1. ZrRhIrIn in I-4m2: r2SCAN volume-normalized absorption cross section of a small nanosphere in water (400–700 nm) 12 μm²/μm³, volume-normalized absorption cross section of a small nanosphere in water (700–1350 nm) 4.3 μm²/μm³
2. IrSrSi in P2₁3: r2SCAN volume-normalized absorption cross section of a small nanosphere in water (400–700 nm) 17 μm²/μm³, volume-normalized absorption cross section of a small nanosphere in water (700–1350 nm) 8.8 μm²/μm³
3. In₃Ir₂Ti₂Hf in Amm2: r2SCAN volume-normalized absorption cross section of a small nanosphere in water (400–700 nm) 12 μm²/μm³, volume-normalized absorption cross section of a small nanosphere in water (700–1350 nm) 3.3 μm²/μm³
4. BiSn₈ in I4/mmm: r2SCAN volume-normalized absorption cross section of a small nanosphere in water (400–700 nm) 5.0 μm²/μm³, volume-normalized absorption cross section of a small nanosphere in water (700–1350 nm) 1.3 μm²/μm³
5. In₅MgSc₄ in P4/mmm: r2SCAN volume-normalized absorption cross section of a small nanosphere in water (400–700 nm) 13 μm²/μm³, volume-normalized absorption cross section of a small nanosphere in water (700–1350 nm) 6.4 μm²/μm³
6. MoNi9Ge2 in P4/mmm: r2SCAN volume-normalized absorption cross section of a small nanosphere in water (400–700 nm) 12 μm²/μm³, volume-normalized absorption cross section of a small nanosphere in water (700–1350 nm) 2.6 μm²/μm³
7. In₂ZnPt₃Zr₃ in Amm2: r2SCAN volume-normalized absorption cross section of a small nanosphere in water (400–700 nm) 12 μm²/μm³, volume-normalized absorption cross section of a small nanosphere in water (700–1350 nm) 4.2 μm²/μm³
8. Al₂GaV in I4/mmm: r2SCAN volume-normalized absorption cross section of a small nanosphere in water (400–700 nm) 7.5 μm²/μm³, volume-normalized absorption cross section of a small nanosphere in water (700–1350 nm) 2.0 μm²/μm³
9. MgMnGa2 in P4/mmm: r2SCAN volume-normalized absorption cross section of a small nanosphere in water (400–700 nm) 11 μm²/μm³, volume-normalized absorption cross section of a small nanosphere in water (700–1350 nm) 3.8 μm²/μm³
10. Ag₄Pd₅Mg in P4/mmm: r2SCAN volume-normalized absorption cross section of a small nanosphere in water (400–700 nm) 22 μm²/μm³, volume-normalized absorption cross section of a small nanosphere in water (700–1350 nm) 5.6 μm²/μm³
11. Pt₉CaSr₂ in R-3m: r2SCAN volume-normalized absorption cross section of a small nanosphere in water (400–700 nm) 18 μm²/μm³, volume-normalized absorption cross section of a small nanosphere in water (700–1350 nm) 4.0 μm²/μm³
12. RhRuNbGe in I-4m2: r2SCAN volume-normalized absorption cross section of a small nanosphere in water (400–700 nm) 7.2 μm²/μm³, volume-normalized absorption cross section of a small nanosphere in water (700–1350 nm) 2.9 μm²/μm³
13. Cd₄MgCa in C2/m: r2SCAN volume-normalized absorption cross section of a small nanosphere in water (400–700 nm) 16 μm²/μm³, volume-normalized absorption cross section of a small nanosphere in water (700–1350 nm) 3.4 μm²/μm³
14. MgZrCu2 in P63/mmc: r2SCAN volume-normalized absorption cross section of a small nanosphere in water (400–700 nm) 18 μm²/μm³, volume-normalized absorption cross section of a small nanosphere in water (700–1350 nm) 7.2 μm²/μm³
15. Mn₄WTa₅ in P4/mmm: r2SCAN volume-normalized absorption cross section of a small nanosphere in water (400–700 nm) 8.0 μm²/μm³, volume-normalized absorption cross section of a small nanosphere in water (700–1350 nm) 3.4 μm²/μm³
16. Ru₂YBC in Cmcm: r2SCAN volume-normalized absorption cross section of a small nanosphere in water (400–700 nm) 14 μm²/μm³, volume-normalized absorption cross section of a small nanosphere in water (700–1350 nm) 5.2 μm²/μm³
17. InCuPdZr in F-43m: r2SCAN volume-normalized absorption cross section of a small nanosphere in water (400–700 nm) 15 μm²/μm³, volume-normalized absorption cross section of a small nanosphere in water (700–1350 nm) 5.5 μm²/μm³
18. Al₆Zn₂Pt in Immm: r2SCAN volume-normalized absorption cross section of a small nanosphere in water (400–700 nm) 8.2 μm²/μm³, volume-normalized absorption cross section of a small nanosphere in water (700–1350 nm) 9.2 μm²/μm³
19. PtPdCa₂ in Fm-3m: r2SCAN volume-normalized absorption cross section of a small nanosphere in water (400–700 nm) 32 μm²/μm³, volume-normalized absorption cross section of a small nanosphere in water (700–1350 nm) 3.1 μm²/μm³
20. V₂NiSe₄S₂ in C2/m: r2SCAN+rVV10 volume-normalized absorption cross section of a small nanosphere in water (400–700 nm) 11 μm²/μm³, volume-normalized absorption cross section of a small nanosphere in water (700–1350 nm) 4.0 μm²/μm³
21. Pd₂BiO₄ in I4₁/a: r2SCAN volume-normalized absorption cross section of a small nanosphere in water (400–700 nm) 9.9 μm²/μm³, volume-normalized absorption cross section of a small nanosphere in water (700–1350 nm) 8.4 μm²/μm³
22. In₂CuCa in Cmcm: r2SCAN volume-normalized absorption cross section of a small nanosphere in water (400–700 nm) 14 μm²/μm³, volume-normalized absorption cross section of a small nanosphere in water (700–1350 nm) 5.5 μm²/μm³
23. SrRuAs2 in P4/nmm: r2SCAN volume-normalized absorption cross section of a small nanosphere in water (400–700 nm) 20 μm²/μm³, volume-normalized absorption cross section of a small nanosphere in water (700–1350 nm) 5.8 μm²/μm³
24. Bi₄In₂LaBa₂ in C2/m: r2SCAN+rVV10 volume-normalized absorption cross section of a small nanosphere in water (400–700 nm) 11 μm²/μm³, volume-normalized absorption cross section of a small nanosphere in water (700–1350 nm) 4.8 μm²/μm³